Crystal; Space group; System; Theory; Remark; b(⁹¹Zr) (axial hf coupling, A∥ = a + 2b) [MHz]
monoclinic ZrO2; P21/c; F on O's site next to Y on Zr's site, charge -1, spin 1/2, on the O site with 3 Zr at a mean 2.09 Å, about C1 symmetry, nucleus: Zr with 7 O at 2.06 to 2.25 Å, 3.4 Å from the atom with the most spin; DD-PBE0 on HSE06 geometries; "hardly checked against measurements for such a metal; the orbital term is left out, and may be large; the isotropic part lacks core polarization"; 1.25